First-principles data

rhodium in No. 225, ruthenium as a solute on the (111) face, Ru dopant occupying a surface Rh lattice site in the middle of the terrace, one dopant per 8.0 Å step length, non-reconstructed (332) vicinal slab, 12.3 Å terraces, close-packed B-step with a triangular microfacet / GGA-PBEsol / vertical distance above the unrelaxed terrace plane: -0.11 Å / minimum Ru-Rh distance: 2.57 Å